Calculated properties

DD-RSH-CAM run on bixbyite indium(III) oxide, germanium substituting for indium (Ge(In)), 8a site, CN = 6 (O), d_avg = 2.18 Å finished: distance from the Ge atom to its nearest neighbour, O (charge +1) = 1.95 Å, displacement of the Ge atom from the lattice site (charge +1) = 0.00 Å
r²SCAN run on Ga dangling bond (backed by three N) with added H near the interface of SiO2 on the polar faces of GaN, 0.7 Å inside GaN from interface 1, SiO2/GaN on the (0001) Ga face (remark: one site in one model; a lower structure may be missing; not checked against measurements) finished: binding energy (positive if bound) relative to interstitial H 4.8 Å into the GaN (Fermi level at the VBM of GaN) = -1.36 eV, binding energy (positive if bound) relative to interstitial H 4.8 Å into the GaN (Fermi level at mid-gap of GaN) = 1.00 eV, binding energy (positive if bound) relative to interstitial H 4.8 Å into the GaN (Fermi level at the CBM of GaN) = 3.03 eV